Calculated properties

Hf0.5Zr0.5O2/SiO2 bilayer on (001) silicon, Zr atom (bonded to 6 O at 2.04 to 2.32 Å; 2.3 Å from the defect's centre; 3.0 Å into the amorphous Hf0.5Zr0.5O2 from the SiO2/Hf0.5Zr0.5O2 interface nearest the channel's lower face) at an O vacancy (charge 0; 2.8 Å into the amorphous Hf0.5Zr0.5O2 from the SiO2/Hf0.5Zr0.5O2 interface nearest the channel's lower face) in a stack by HSE06 (remark: one small model of the interface) → ground-state IAO charge of Zr 1.44 e